First-principles data

| formula | space group | method | result |
|---|---|---|---|
| LiNbSe3 | Cc, monoclinic | r²SCAN | shortest Nb–Se bond length 2.48 angstrom; shortest Li–Se bond length 2.59 angstrom |
| BaSn2I6 | R-3m, rhombohedral | r2SCAN+SOC | Eg (r2SCAN+SOC) 1.86 eV |
| Pa2N3Cl | C2/m, monoclinic | r2SCAN+rVV10 | conduction-band effective mass along b 3.7 m₀; effective electron mass along a* 4.7 m₀; electron effective mass me* along the c direction 27 m₀ |
| CuAu8Sn2 | Immm, orthorhombic | r²SCAN | shortest Cu–Au bond length 2.64 angstrom; dNN(Au–Au) 2.85 angstrom; shortest Au–Sn bond length 2.89 angstrom |
| Mg3CrPt12 | P4/mmm, tetragonal | r²SCAN | largest spin magnetic moment in an atom-centered sphere 3.06 μB |
| Rb3Pm3PaS8 | R-3m, rhombohedral | r2SCAN+rVV10 | electric field gradient (EFG) Vzz at rubidium nuclei -5.31 ×10²¹ V/m²; asymmetry parameter of the electric field gradient at Rb 0.33; Rb quadrupolar coupling constant CQ (absolute value) 17.1 MHz; highest Rb NQR frequency 8.73 MHz |
| La8Pd5Au | I-4 | r²SCAN | enthalpy of formation -0.71 eV/atom |
| orthorhombic perovskite NaMgH3 | - | r²SCAN | per-atom electron population of the occupied H(1s) states 1.7; band center ε_1s − E_VBM of occupied H states -1.99 eV |
| NaMg4P3 | R-3m, rhombohedral | r²SCAN | electron DOS effective mass 1.5 m₀; NC (300 K) 4.5e+19 per cm³; energy separation between the two lowest conduction bands 0.73 eV; mh* 1.3 m₀; effective hole mass for density of states calculations 2.3 m₀; Nv at 300 K 8.9e+19 per cm³ |
| YMoN3 | P21/m | r²SCAN | average Bader volume of Y 13.8 Å3; average Bader volume of Mo 11.1 Å3; average Bader volume of N 17.3 Å3 |
| Ca2MgScS4 | P2/m, monoclinic | r²SCAN | bare plasma frequency ωpl 3.21 eV; root-mean-square Fermi velocity 5.24 ×10⁵ m/s; electrical resistivity times electron MFP 25.7 ×10⁻¹⁶ Ω m²; ωp,min 2.90 eV; ωp,max 3.61 eV; resistivity–mean free path product along the best axis 21.7 ×10⁻¹⁶ Ω m² |
| LaAu2GaSi | P4/nmm, tetragonal | r²SCAN | lightness (L*) 76; a* coordinate in CIELAB color space -2; CIELAB yellow-blue coordinate b* 1; C* value in CIELAB color space 2 |
| ordered K0.2Na0.8H | C2/m, monoclinic | r²SCAN | calculated Eg (direct) 4.00 eV |
| Co7Ni2 | P-31m | r²SCAN | log-log slope of magnetic moment versus volume 0.51; bulk modulus of elasticity 215 GPa |
| NiSbO2Cl | P2_1/m, monoclinic | HSE06 | maximum absolute site-projected moment within Ni spheres 1.69 μB |
| Rb3U2PuO9 | P3m1, trigonal | r2SCAN+U | calculated Eg (direct) 1.47 eV; calculated band gap in the presence of spin-orbit coupling 1.21 eV |